Computed values

LDA run on monoclinic AlInGaTe3 (space group No. 12) finished: volume = 25.8 Å³/atom
PBEsol run on TiVO4, (010)-oriented slab, film thickness ca. 8 Å, Miller indices {100} in the underlying tetragonal lattice, Se substitution at the outermost O positions finished: density of states within about 0.2 eV of the Fermi level = 0.499 states/eV per atom, spin polarisation near the Fermi level = 76.11 %, largest spin moment on one atom = 0.863 μB
PBEsol run on Al2PSb (space group R3m), (11-20) surface, 8.2 Å film finished: calculated smallest direct gap = 1.056 eV
optPBE-vdW run on tetragonal ZrTa4C5 (space group No. 139) finished: density of states within about 0.2 eV of the Fermi level = 0.308 states/eV per atom